Compound	Symmetry	Theory	Average cobalt spin moment with its induced spin polarisation included [μB]
TaCoIrAl intermetallic	F4̄3m	r2SCAN meta-GGA	2